Compound; Symmetry; Functional; Volume per atom [Å3/atom]
Li4AgF5; C2/m; r2SCAN; 9.8
Si5O(PO4)6; R-3; r2SCAN+rVV10; 11.9
Sr3Zn2P4; C2/m; LAK; 23.5
Rb2Se2O5; P1; r2SCAN; 21.1